At the r2SCAN level, V2Fe3 (space group I4/mmm) shows an interband ε_2 averaged over 800–2500 nm of 35. According to r2SCAN, Sc2NS (space group P63/mmc) has an interband ε_2 averaged over 800–2500 nm of 3.0. At the r2SCAN level, SrCu8As4 (space group I4/m) shows an interband ε_2 averaged over 800–2500 nm of 16. At the r2SCAN level, Nb3AuN (space group Cmcm) shows an interband ε_2 averaged over 800–2500 nm of 43. According to r2SCAN, Fe2Co5Ni (space group I4/mmm) has an interband ε_2 averaged over 800–2500 nm of 33. At the r2SCAN level, Mn7GeN2 (space group P4/mmm) shows an interband ε_2 averaged over 800–2500 nm of 27. According to r2SCAN, Ba2Ir3 (space group Cmce) has an interband ε_2 averaged over 800–2500 nm of 28. At the r2SCAN level, Ti3TaAl2 (space group P-3m1) shows an interband ε_2 averaged over 800–2500 nm of 32. At the r2SCAN level, Pd2AuAl2 (space group P4/mbm) shows an interband ε_2 averaged over 800–2500 nm of 20. According to r2SCAN+rVV10, HfNbSe4 (space group C2/m) has an interband ε_2 averaged over 800–2500 nm of 7.8. At the r2SCAN level, AuZn (space group I41/amd) shows an interband ε_2 averaged over 800–2500 nm of 27. According to r2SCAN, Hf3SiC2 (space group P63/mmc) has an interband ε_2 averaged over 800–2500 nm of 17. At the r2SCAN level, Mg2RhSi3 (space group P63/mmc) shows an interband ε_2 averaged over 800–2500 nm of 26. According to r2SCAN, Y3In2Al4 (space group C2/m) has an interband ε_2 averaged over 800–2500 nm of 25. According to r2SCAN, Hf3IrPd2Al3 (space group P-62m) has an interband ε_2 averaged over 800–2500 nm of 29. According to r2SCAN, B2 DyAl has an interband ε_2 averaged over 800–2500 nm of 18. According to r2SCAN, BaRh6Bi4 (space group P-6m2) has an interband ε_2 averaged over 800–2500 nm of 33. At the r2SCAN level, BaPt2Zn4 (space group P42/mnm) shows an interband ε_2 averaged over 800–2500 nm of 25. According to r2SCAN, CaTi2Pt2 (space group I4/mmm) has an interband ε_2 averaged over 800–2500 nm of 30. According to r2SCAN, Ti2Cu4Zn3 (space group P-3m1) has an interband ε_2 averaged over 800–2500 nm of 36. According to r2SCAN, ScPtSi3 (space group P2/m) has an interband ε_2 averaged over 800–2500 nm of 29. At the r2SCAN level, Hf2TiNi4Ge4 (space group Immm) shows an interband ε_2 averaged over 800–2500 nm of 34. At the r2SCAN level, HfPd6Te (space group P4/mmm) shows an interband ε_2 averaged over 800–2500 nm of 28. At the r2SCAN level, Ti5MoFe4 (space group P4/mmm) shows an interband ε_2 averaged over 800–2500 nm of 30. According to r2SCAN, La2TaIr3Si4 (space group P-4m2) has an interband ε_2 averaged over 800–2500 nm of 31. At the r2SCAN level, NiSnTe (space group Pca21) shows an interband ε_2 averaged over 800–2500 nm of 32. According to r2SCAN, ScTaRu2 (space group P4/mmm) has an interband ε_2 averaged over 800–2500 nm of 25. According to r2SCAN, RbIrCdIn2 (space group P4/mmm) has an interband ε_2 averaged over 800–2500 nm of 0.84. According to r2SCAN, Sc2IrIn (space group P4/mmm) has an interband ε_2 averaged over 800–2500 nm of 24. According to r2SCAN, SrPdAgGa2 (space group I-4m2) has an interband ε_2 averaged over 800–2500 nm of 30. According to r2SCAN, Y4RhS3 (space group Cmmm) has an interband ε_2 averaged over 800–2500 nm of 19. At the r2SCAN level, ZrRhAu (space group P63/mmc) shows an interband ε_2 averaged over 800–2500 nm of 32.